zinc-blende GaSb (F-43m), on the lattice of GaBi by GGA-PBE => bulk modulus K 27 GPa [experiment: unstrained GaSb (F-43m): bulk modulus = 56 GPa (polycrystal, 298 K)]